| compound | space group | system | method | remark | result |
|---|---|---|---|---|---|
| reaction Al(CH3CH(CH2)CH3)2(dmap)* → Al(CH3CH(CH2)CH3)2* + dmap* on Al-terminated NiAl(100) | - | dmap: 1-dimethylamino-2-propoxide | optB88-vdW//rev-vdW-DF2 | this method puts whole depositions too far uphill | reaction energy E_rxn, non-interacting separate adsorbates 0.05 eV |
| lone Re ad-atom on Co(0001) | - | - | r2SCAN+rVV10 | this method missed its lab check on barriers | lowest hopping diffusion barrier 0.146 eV |
| ordered In0.5Al0.5P | No. 115 | Zr_Al, best-case growth conditions for incorporation, μ_Zr = -2.99 eV and μ_Al = -1.35 eV with the elemental standard states as zero | r2SCAN with HSE06 band edges | not checked against measurements | charge-state +1 formation energy (E_F at the VB maximum) 0.94 eV; charge-state -1 formation energy (E_F at the VB maximum) 4.58 eV; defect formation energy E^f for a mid-gap Fermi level 2.07 eV |
| AlCpCl adsorbed on Al/Cu-terminated η2-CuAl(001) (axes b < c < a) | - | - | rev-vdW-DF2 | - | net QTAIM charge on the adsorbate -0.01 e; adsorbate-induced work function change, one adsorbate per 1.23 nm² -0.38 eV; largest harmonic frequency of the adsorbed species 3155 cm⁻¹ |
| H2 on the rutile SnO2 (110) surface, bare | - | coverage 0.78 × 10¹⁴ cm⁻², molecular state | r2SCAN+rVV10 | at best metastable, as a reacted form is lower in r2SCAN+rVV10 | shortest adsorbate-surface H(ads)···Sn(surf) contact (non-bonded) 2.52 Å; largest change in H-H bond length on adsorption 0.014 Å |
| titanium silicocarbide | No. 194 | H trapped at a vacancy of Ti, minimum-energy V_Ti site, H neighbors: 3 Ti, one Si relocated to give Si_Ti + V_Si | RPBE on rescaled r2SCAN geometries | not checked against measurements; the lone vacancy reconstructs, with one Si atom moved from its own site to a site of Ti | vacancy trapping energy of interstitial hydrogen neglecting zero-point energy (positive when trapping is favorable) 1.19 eV; E_b(H–vacancy) for interstitial H (positive = bound, incl. r²SCAN ZPE) 1.11 eV |
| Ta(CH3OH)(CH3O)4N adsorbed on N-terminated ε-TaN(10-11) | - | - | rev-vdW-DF2 | some starts fell apart, so it may be short-lived | nearest-neighbor distance from adsorbate Ta to surface Ta 3.18 Å; d_min(O–Ta), adsorbate O to surface Ta 2.10 Å; d_min(N–Ta), adsorbate N to surface Ta 2.03 Å; maximum Ta-O bond length within the adsorbate 2.22 Å; maximum C-O bond length within the adsorbate 1.44 Å; Ta–N bond length in the adsorbate 1.90 Å |
| hafnium mononitride | No. 225 | Pd diffusion by exchange with a vacancy, replacing hafnium, with a hafnium-site vacancy as its partner | RPBE on r2SCAN geometries | the same calculation in r2SCAN missed its lab check | diffusion activation energy at constant vacancy concentration 2.76 eV |
| moly disilicide | No. 139 | Pd diffusion by exchange with a vacancy, replacing molybdenum, with a molybdenum-site vacancy as its partner | PBEsol on r2SCAN geometries | not checked against measurements; an upper bound; activation energies built on it missed their lab check | migration barrier within the (001) plane 6.17 eV; upper bound on the 3D migration barrier 7.13 eV; highest saddle-point energy for solute jumps, relative to the most stable solute–vacancy pair 4.88 eV |
| amorphous Ga-Zn oxide (Ga:Zn = 2:1) | - | O atom (bonded to 2 Ga and 2 Zn; 3.39 Å from the defect) at an O vacancy (charge +2; the missing O was bonded to 2 Ga and 1 Zn; nearest metals Ga at 1.9 Å, Ga at 2.1 Å, Zn at 2.5 Å, Ga at 3.4 Å and Ga at 3.5 Å) | DFT-r2SCAN | such values missed their lab check; a learned potential made the glass | ¹⁷O QCC (C_Q) 1.11 MHz; quadrupolar asymmetry 0.53 |
| non-crystalline In-Zn oxide of metal composition In:Zn = 5:1 | - | O atom (bonded to 4 In; 3.58 Å from the defect) at an O vacancy (charge 0; the missing O was bonded to 3 In; nearest metals In at 1.7 Å, In at 1.8 Å, In at 2.1 Å, In at 3.5 Å and In at 3.8 Å) | HSE06 on r2SCAN geometries | such values missed their lab check; a learned potential made the glass; it may ionize in a larger cell | ¹⁷O QCC (C_Q) -2.57 MHz |
| clean AlSb(110) | - | reaction Zn(C2H5)2(g) → ZnC2H5* + C2H5* (dissociative adsorption; ZnC2H5 goes to the Sb atom and C2H5 to the Al atom) at two bonded surface atoms (bare Al and bare Sb), 1.61 nm² cell | r2SCAN+rVV10 | - | interatomic distance of the newly created Zn-Sb bond in the reaction product 2.52 Å; interatomic distance of the newly created C-Al bond in the reaction product 1.97 Å |
| reaction Si3H8* → SiH3SiH2* + SiH3* on Ni/Si-terminated NiSi(111) precovered with 1.9 (EtCp) per nm² | - | 1.54 nm² of surface per periodic cell | optB88-vdW//rev-vdW-DF2 | not checked against measurements | reaction energy E_rxn, non-interacting separate adsorbates -1.59 eV |
| beta-gallia | - | N_O–Mg_Ga pair, charge 0, on the O site with 3 Ga at 1.84 to 1.94 Å and the Ga site with 6 O at 1.94 to 2.07 Å, atom: N with 1 O at 1.57 Å, 2 Ga at 1.93 Å and 1 Mg at 2.12 Å, part of the defect | r2SCAN ΔSCF | such values missed their lab check | N 1s BE shift referenced to the nitrogen-on-oxygen defect with charge -1 3.25 eV; initial-state term of ΔE_B(N 1s) (reference: N on the O site, defect charge -1) 2.96 eV; final-state contribution to the N 1s core-level shift relative to N on the O site in charge state -1 0.29 eV |
| In-Ga-Zn oxide (amorphous, 2:3:1 metal atomic ratio) | - | O atom (bonded to 1 In and 2 Ga; 3.78 Å from the defect) at interstitial H (charge -1; as H on metal; nearest metals Ga at 1.7 Å, In at 1.9 Å, Ga at 2.8 Å, Ga at 3.0 Å and Ga at 3.0 Å) | LAK on r2SCAN geometries | such values missed their lab check; a learned potential made the glass; usually not the lowest form at this charge | ¹⁷O QCC (C_Q) 4.55 MHz |
| the aqueous cleavage of the Ga-N bond of GaCl2(H2O)-NHGa(OH)2(H2O) (a cluster model of GaN) by acid hydrolysis with H3O⁺ | - | 3 further explicit waters, etchant at 1 mol/L, hydrolysis | r2SCAN-D4/SMD//B3LYP-D4 | this method missed its lab check; includes the metal's uptake of water; the metal may hold too few waters; forms with a further bridge, which can be much lower, were left out | ΔG of the reactant complex vs. separated reactants (25 °C) -15.8 kJ mol⁻¹; free energy barrier to Ga–N bond breaking measured from the isolated reactants at 25 °C 54.5 kJ mol⁻¹; G_rel of the product complex (25 °C, reference: infinitely separated reactants) -47.2 kJ mol⁻¹ |